Calculated properties

Task: estimate the PW6B95-D3(BJ)//ωB97X-D3(BJ) result for gaseous Mo(C2H5)I3 (remark: the singlet is spin-contaminated, so the true gap may be twice this).
Answer: energy of the singlet relative to the triplet 30.8 kJ/mol

Q: What does harmonic transition-state theory on RPBE//rev-vdW-DF2 give for the reaction Rh(CH2CHCHCH2)(Cp)* → Rh(cyclo[CCHCHCHCH])(CH2CHCHCH2)* + H* on Rh(211) precovered with 1.7 (Cp) per nm² (1.78 nm² cell) (remark: the layer rearranges into a higher form than its reference, and a lower one may exist; the search may have missed a lower arrangement of the layer; may be too fast, as any rise to the separated fragments isn't counted; the reactant is unbound in this method, so this means little)?
A: The log10 of the forward rate constant in s⁻¹ (200 °C) is 8.2, the log10 of the forward rate constant in s⁻¹ (300 °C) is 9.1 and the log10 of the forward rate constant in s⁻¹ (400 °C) is 9.7.

Q: What does HSE06 ΔSCF give for a Ga atom (bonded to 3 N at 1.85 to 1.87 Å; 2.4 Å from the defect's centre; 1.8 Å into the GaN from the interface at the N face (000-1) of GaN) at an N vacancy (charge +3; 0.9 Å into the GaN from the interface at the N face (000-1) of GaN) in a stack of Al₂O₃ film on the GaN(0001) substrate (remark: atoms' shifts narrowly missed their lab check; one small model of the interface; the glass has partly ordered)?
A: The core-level Ga 2p binding-energy shift (relative to the mean line inside the GaN without the defect) is 2.12 eV.

Q: What does transition-state theory on r²SCAN+rVV10 give for a single Ta adatom on uncoated TaC(100) (remark: this method missed its lab check on barriers)?
A: The rate per path of hopping in the easiest direction (25 °C) is 9.5e+06 s⁻¹, the rate per path of hopping in the easiest direction (100 °C) is 1.3e+08 s⁻¹, the rate per path of hopping in the easiest direction (250 °C) is 2.6e+09 s⁻¹ and the rate per path of hopping in the easiest direction (400 °C) is 1.3e+10 s⁻¹.

Q: What does r²SCAN+rVV10 give for Mo/Mo(110), single adatom at a close-packed step with alternating Mo and Co edge atoms (remark: this method missed its lab check on barriers; the added element's arrangement is assumed)?
A: The barrier for descending the step by a hop, from its upper edge is 1.133 eV and the Ehrlich-Schwoebel barrier by a hop (descent saddle less terrace saddle) is 1.069 eV.

Q: What does rev-vdW-DF2 give for diffusion of the interstitial O along the coincidence interface of Al-terminated θ-CuAl2(001) with two sheets of graphene (supercell with 3:20 surface unit cells, rotation angle 15°, in-plane strains in graphene of 3.5% and -0.4%) (remark: the same calculation in r2SCAN missed its lab check; an idealized interface)?
A: The segregation energy from the same defect in bulk CuAl2 (negative if bound) is -0.41 eV.

Task: estimate the B2GP-PLYP-D3(BJ)//ωB97X-D3(BJ) result for the gas-phase dissociative ionization e⁻ + Ti(OMe)4(SMe2) → Ti(OMe)3(SMe2) + OCH3⁺ (rearranged) + 2 e⁻ (remark: not checked against measurements).
Answer: thermochemical threshold energy at 0 K 11.29 eV

Q: What does rev-vdW-DF2 give for the reaction SiH4* → SiH3* + H* on Ru(10-15) precovered with 1.8 acac per nm² (1.69 nm² cell, acac: acetylacetonate)?
A: The Si-H distance in the transition state (breaking bond) is 2.00 Å, the magnitude of the transition state's imaginary frequency (rigid slab) is 177 cm-1, the net Bader charge on the adsorbate in the transition state is 0.13 e and the zero-point correction to the forward barrier is -0.02 eV.

Task: estimate the r²SCAN+rVV10//rev-vdW-DF2 result for the reaction AlCl3* → AlCl2* + Cl* on Al-terminated θ-CuAl2(001) precovered with 2.2 acac per nm² (1.83 nm² cell, acac: acetylacetonate) (remark: the same calculation in rev-vdW-DF2 missed its lab check on clean surfaces' barriers; the saddle has no imaginary mode on a rigid slab; the surface itself rearranges; counts from the reactant's rearranged layer; the top may be too high, as its layer is in a higher form than the reactant's).
Answer: energy of the transition state relative to the gas-phase reactant -1.43 eV

Q: What does r²SCAN give for Cu₃Sn (space group No. 59) (D0a, axes ordered b < c < a, [100] tension with all other stress components relaxed to zero)?
A: The strain energy (at 10.6% tensile strain) is 34.5 meV/atom, the strain energy (at 11.2% tensile strain) is 37.4 meV/atom and the strain energy (at 12.5% tensile strain) is 42.8 meV/atom.

Q: What does HSE06 give for the V_N–Be_B complex in hexagonal boron nitride (at the measured lattice, charge +1, spin 1/2, about Cs symmetry, nucleus: B with 3 N at 1.43 to 1.48 Å, 2.39 Å from the atom with the most spin, mean of 2 alike) (remark: this charge is never the stable one; in a test radical the isotropic part was over 25% off the all-electron value)?
A: The principal ¹¹B hyperfine value (smallest in size) is 9.70 MHz, the principal ¹¹B hyperfine value (middle in size) is 9.84 MHz, the principal ¹¹B hyperfine value (largest in size) is 14.9 MHz and the core-polarization part of the isotropic ¹¹B hyperfine coupling is -1.24 MHz.

Q: What does RPBE on rescaled rev-vdW-DF2 geometries give for Ge in place of one Si atom 5.4 Å below the Si-terminated C49-TiSi2(021) surface (axes a < c < b) (remark: the same calculation in rev-vdW-DF2 missed its lab check on pure metals; the real surface would probably be partly covered by its own adatoms)?
A: The substitution energy (Ge taken from solid Ge, Si returned to solid Si) is 0.34 eV.

Q: What does HSE06-D3(BJ)//r²SCAN+rVV10 with a ωB97M-V cluster correction give for the etch step (*Si)GeCl3 + *Si-Cl → *Si-*Si + GeCl4(g), where the two that stay were already bonded before the step (GeCl4 leaving, with a neighbour's Cl; once the site has reacted with 2 HCl) on Cl-covered Si₀.₅Ge₀.₅(100) surface (2×1, 1 Cl on each dimer atom) (Ge site with initial Ge-Cl bond lengths of 2.15, 2.16 and 2.16 Å and Ge-Si of 2.45 Å, cleavage of the 2.45 Å bond, 1.22 nm² surface cell) (remark: r2SCAN+rVV10 missed its lab check on barriers; a higher saddle may lie on the way; includes the strain of a crowded layer; one random arrangement of the alloy; the saddle covers only part of the step)?
A: The overall barrier (largest rise from any state to a later one, desorption included) is 1.86 eV.

Q: What does HSE06 on r²SCAN geometries give for an O atom (bonded to 4 In at 2.14 to 2.33 Å) in a-InZnO (In:Zn = 2:1) (defect-free, melt-quenched sample 7) (remark: such values missed their lab check; a learned potential made the glass)?
A: The quadrupole coupling C_Q of ¹⁷O is -1.63 MHz.

Task: estimate the r²SCAN+rVV10 result for antipolar orthorhombic (Pbca) Hf0.5Zr0.5O2 with Ga on 3.12% of the cation sites and P on 3.12% of the cation sites (stress-free, one quasi-random Hf15Zr15GaPO64 cell).
Answer: effective coordination number of P 3.9, mean bond length of P 1.559 Å, effective coordination number of O 3.2 and mean bond length of O 2.093 Å

Q: What does ωB97M-V/C-PCM//B3LYP-D4 give for the aqueous cleavage of the Ge-Ge bond of Ge(GeH3)(OH)2-GeH3 (a cluster model of germanium) by HF (4 further explicit waters, etchant at 1 mol/L, associative path) (remark: this method missed its lab check; ωB97M-V's barriers for Ge and SiGe are far above those from measured etch rates)?
A: The Gibbs energy barrier at 25 °C (largest rise from the reactants or any minimum reached first) is 139.3 kJ/mol and the log10 of the Eyring rate per bond in s⁻¹ (25 °C, 1 mol/L of etchant) is -11.6.

Task: estimate the PBE0-D3(BJ)//ωB97X-D3(BJ) result for the gas-phase ion-pair formation e⁻ + Pt(MeCp)Me2(NH2) → Pt(MeCp)Me(NH2)⁺ + CH3⁻ + e⁻ (remark: not checked against measurements).
Answer: thermochemical threshold energy at 0 K 8.06 eV

Task: estimate the r²SCAN result for the Liᵢ–Ga_As complex in zinc-blende gallium arsenide (charge 0, Cs but nearly C3v symmetry, local vibrational mode: the highest of 4, mainly a stretch of Ga-Li) (remark: a nearby empty level may soften the modes too much).
Answer: isotope shift of the harmonic wavenumber (⁶Li in place of ⁷Li at the defect's Li) 28.0 cm-1

Task: estimate the r²SCAN molecular dynamics result for the recoil ejection of W from the surface of initially bare W(110), then modified (added F: 7.1 per nm²) (kick along the outward normal to the W atom, which has 10 W-W and 2 W-F bonds to the surface and lies 1.55 Å below the highest atom, 0.85 nm² cell at 0 K, one trajectory after a recoil of 11.98 eV, the departing fragment being the kicked atoms with any ligands that hung on them, less any that have broken away).
Answer: rise of the departing fragment (at 169.57 fs) 3.51 Å, rise of the departing fragment (at 231.68 fs) 4.01 Å and rise of the departing fragment (at 316.67 fs) 4.50 Å

Task: estimate the ωB97X-D3(BJ) result for gaseous NbCl5(OMe2)⁻ (doublet, anion of: pentachloro(dimethyl ether)niobium).
Answer: zero-point energy 2.416 eV

Q: What does PBE0-D3(BJ) on r²SCAN+rVV10 geometries give for the reaction Sn-O + H2O → Sn-OH + H-O of one molecule with one Sn-O bond in amorphous SnO₂ network (bond selected as typical, Sn–O distance 2.05 Å, first shell of 6 O for the attacked Sn and 3 Sn for the leaving O, Sn–O–Sn angles involving the bond 102°, 130°) (remark: barely checked against measurements; a learned potential made the glass; other bonds change too; probably about 0.2 eV too low, to judge by coupled cluster on molecules; the search is unsure in glasses with a metal; includes the molecule's move from another atom, where it may react more easily; the attacked bond doesn't fully break)?
A: The activation barrier (from the molecule's lowest state beside the bond) is 0.06 eV.

Q: What does r²SCAN+rVV10 give for Ir_As in monoclinic arsenic telluride (4i site, CN = 6 (Te), mean d = 2.87 Å)?
A: The Bader charge of the Ir atom (defect charge 0) is -0.30 e.

Task: estimate the HSE06 result for the Sb_Si–Au_Si complex in diamond cubic silicon (space group No. 227) (charge -1, spin 1/2, about Cs symmetry, nucleus: Si with 4 Si at 2.34 to 2.36 Å, 5.82 Å from the atom with the most spin, mean of 2 alike) (remark: the isotropic part lacks core polarization).
Answer: principal ²⁹Si hyperfine value (smallest in size) -8.94 MHz, principal ²⁹Si hyperfine value (middle in size) -9.20 MHz and principal ²⁹Si hyperfine value (largest in size) -14.8 MHz

Task: estimate the rev-vdW-DF2//r²SCAN+rVV10 result for the reaction InCH3(g) + H* → InH(CH3)* (insertion in a surface bond) at a surface N atom on InN (0001̄) face covered with adsorbed hydrogen (0.75 ML H coverage, 1.30 nm² surface cell) (remark: not checked against measurements).
Answer: activation barrier (from the adsorbed state) 1.59 eV, transition-state energy (relative to the separated reactants) 0.35 eV and reverse barrier 0.90 eV

Task: estimate the rev-vdW-DF2 result for Si(CH₃)₂(N(C(CH₃)(NCH₃))(CH₃)) on Co(0001).
Answer: net Bader charge on the adsorbate -0.08 e, work function change on adsorption (one adsorbate per 0.85 nm²) -1.83 eV and highest harmonic wavenumber of the adsorbate 3082 cm-1

Q: What does r²SCAN give for a Zn atom (bonded to 5 O; 2.41 Å from the defect) at interstitial H (charge -1; as a hydroxyl; nearest metals Zn at 2.4 Å, Ga at 2.4 Å, In at 2.6 Å, In at 2.8 Å and Zn at 3.0 Å) in amorphous In-Ga-Zn-O (In:Ga:Zn = 2:1:3) (remark: not checked against measurements; a learned potential made the glass; metals trap two of the electrons, and in HSE06 such forms are almost never as stable as charge +1; without the cell's charged background, about 0.2 eV higher per unit of positive charge; with the core hole its sign may differ)?
A: The initial-state Zn 1s binding-energy shift (relative to its element's mean in the defect-free film) is -0.09 eV and the initial-state Zn 1s binding-energy shift (relative to the same atom without the defect) is -0.23 eV.

Task: estimate the r²SCAN result for extra O atom at an interstitial site near the amorphous HfO₂/amorphous In₂O₃ interface (1.7 Å into the amorphous HfO2 from interface 2, bonded to 2 In + 1 O at charge +2, bonded to 2 Hf + 1 In at charge -2) (remark: one site in one model; a metastable level in HSE06; not converged with the cell's size; its depth differs with its charge; the same calculation in HSE06 missed its lab check).
Answer: transition level above valence band of amorphous In2O3 (+2/+1) 0.86 eV and transition level above valence band of amorphous In2O3 (+1/0) 0.63 eV

Q: What does r²SCAN give for an In atom (bonded to 5 O; 2.83 Å from the defect) at interstitial H (charge -1; as a hydroxyl; nearest metals In at 2.6 Å, In at 2.7 Å, In at 2.8 Å, Zn at 3.2 Å and In at 3.2 Å) in amorphous In-Ga-Zn-O (In:Ga:Zn = 4:1:1) (remark: such values missed their lab check, which had only other elements; a learned potential made the glass; it may ionize in a larger cell; metals trap two of the electrons, and in HSE06 such forms are almost never as stable as charge +1)?
A: The quadrupole coupling C_Q of ¹¹⁵In is 98 MHz and the field-gradient asymmetry η is 0.76.

Task: estimate the PBEsol on rescaled r²SCAN geometries result for a free-standing wire, 0.92 nm across and running along [001], of HfSi₂ (hafnium disilicide) (space group No. 63) (15 atoms/cell, cell formula Hf₅Si₁₀, 300 K, I ∥ wire axis) (remark: not checked against measurements; partly reconstructed from the ideal cut).
Answer: ballistic conductance 2.42 G₀, ballistic conductance per cross-sectional area 0.284 ×10¹⁵ S/m², ratio to the bulk's ballistic conductance per area 0.674, ratio to the bulk's conductivity (at the same constant relaxation time) 0.215 and share of the ballistic conductance in the majority spin channel 51 %

Task: estimate the HSE06 ΔSCF on r²SCAN geometries result for a hydroxyl's O at interstitial H (charge +1) in amorphous In-Ga-Zn oxide (In:Ga:Zn = 3:1:2) (remark: a learned potential made the glass; without the cell's charged background, about 0.2 eV higher per unit of positive charge; some sites aren't minima in HSE06; some sites include a lasting rearrangement of the glass).
Answer: core-level O 1s binding-energy shift (relative to its element's mean in the defect-free film, mean over 29 sites) 1.48 eV, core-level O 1s binding-energy shift (relative to its element's mean in the defect-free film, lowest of 29 sites) 0.74 eV, core-level O 1s binding-energy shift (relative to its element's mean in the defect-free film, highest of 29 sites) 2.10 eV, core-level O 1s binding-energy shift (relative to its element's mean in the defect-free film, mean over the 9 sites where it's bonded to 2 In and 1 Zn) 1.54 eV and core-level O 1s binding-energy shift (relative to its element's mean in the defect-free film, mean over the 6 sites where it's bonded to 3 In) 1.57 eV

Q: What does PBEsol on HSE06 geometries give for interstitial O (charge 0; 1.1 Å into the amorphous SiO2 from the Si/SiO2 interface at the channel's upper face; nearest its centre are O at 0.0 Å, Si at 1.6 Å and Si at 1.6 Å) in a stack of (001) silicon with HfO₂ over an interlayer of SiO₂ (remark: atoms' shifts narrowly missed their lab check; one small model of the interface; atoms move off their sites)?
A: The initial-state Si 2p binding-energy shift caused by the defect (one atom 3.2 Å from the defect's centre) is -0.06 eV, the initial-state O 1s binding-energy shift caused by the defect (one atom 3.7 Å from the defect's centre) is -0.03 eV, the initial-state Si 2p binding-energy shift caused by the defect (one atom 3.8 Å from the defect's centre, the lower in value of 2 sorts there) is -0.10 eV, the initial-state Si 2p binding-energy shift caused by the defect (one atom 3.8 Å from the defect's centre, the higher in value of 2 sorts there) is -0.03 eV, the initial-state Si 2p binding-energy shift caused by the defect (one atom 3.9 Å from the defect's centre) is -0.06 eV and the initial-state O 1s binding-energy shift caused by the defect (one atom 4.0 Å from the defect's centre) is 0.01 eV.

Q: What does transition-state theory on ωB97M-V//r²SCAN+rVV10 give for the reaction N-ZrCl3* + NH3 + NH3 → N-ZrCl2(NH2)* + NH3·HCl (co-reactant's ligand exchange; following N-H* + ZrCl4 → N-ZrCl3* + HCl; the grafted Zr is bonded to one N and three NH2 of the surface) on β-Si₃N₄(0001) substrate with reactive-site densities of 6.0 NH₂/nm² and 6.0 NH/nm² (cell cross-section 1.50 nm² parallel to the surface) (remark: r2SCAN+rVV10 missed its lab check on barriers; the products lie above the transition state)?
A: The log10 of the rate constant of crossing the barrier in s⁻¹ (from the adsorbed state, 100 °C) is 0.3, the log10 of the rate constant of crossing the barrier in s⁻¹ (from the adsorbed state, 200 °C) is 2.3, the log10 of the rate constant of crossing the barrier in s⁻¹ (from the adsorbed state, 300 °C) is 3.7 and the log10 of the rate constant of crossing the barrier in s⁻¹ (from the adsorbed state, 400 °C) is 4.6.